First-principles data

Compound & Symmetry & System & Theory & Principal component of A(¹⁴N) with the smallest absolute value [MHz] & Nitrogen-14 hyperfine interaction tensor eigenvalue with the middle absolute value [MHz] & Largest-magnitude principal value of the ¹⁴N hyperfine tensor [MHz] & Core-polarization contribution to the ¹⁴N isotropic hyperfine coupling constant [MHz] \\
\hline
β-Si3N4 & P63/m & interstitial Si, charge -1, spin 1/2, about Cs symmetry, nucleus: N with 3 Si at 1.70 to 1.83 Å, 2.85 Å from the atom with the most spin, mean of 2 alike & DFT-HSE06 & 3.78 & 3.91 & 10.5 & -2.02 \\